When V_Ag^{0} in AgPd3Ca2 (space group P6_3/mmc, No. 194) (36-atom cell, μ_i = μ_i(pure element)) is calculated with GGA-PBEsol, the formation energy is 1.14 eV. We ran HSE06 on V_Cu^{0} (site 4 of 6) in Ga3Cu11 (space group Pm, No. 6) (supercell of 28 atoms, under gallium-rich conditions) (remark: doubtful: it includes the strain energy of another functional's geometry) and found that its formation energy is 0.63 eV. We ran HSE06 on a neutral Al vacancy (site 5 of 7) in Ti5Al11 (space group P4mm) (32-atom cell, Ti-rich) (remark: doubtful: it includes the strain energy of another functional's geometry) and found that its formation energy is 2.11 eV. We ran r²SCAN+SOC on Ca_Sr^{0} in IrCa2Sr (space group Cmcm, No. 63) (24-atom cell, μ_i = μ_i(pure element)) (remark: doubtful: it includes the strain energy of another functional's geometry) and found that its formation energy is -0.11 eV. When a neutral Li interstitial in CsRbHgF6 (space group P3m1) (27-atom cell, from the pure elements) is calculated with HSE06 (remark: doubtful: it includes the strain energy of another functional's geometry), the formation energy is -5.68 eV. We ran HSE06 on V_Zn^{0} (5-fold site) in Zn5Y2Si (space group P2_1/m, No. 11) (32-atom cell, μ_i = μ_i(pure element)) (remark: doubtful: it includes the strain energy of another functional's geometry) and found that its formation energy is 1.38 eV. We ran PET-MAD-S 1.6 (machine-learned potential) on V_Y^{0} (site 3 of 3) in Y5S6 (space group C2/m, No. 12) (supercell of 33 atoms, under sulfur-rich conditions) and found that its formation energy is -3.22 eV. When a neutral Zr-on-Au antisite in Zr6AuGa (space group Pm-3) (32-atom cell, from the pure elements) is calculated with r²SCAN+D3(BJ)-ATM, the formation energy is 2.84 eV.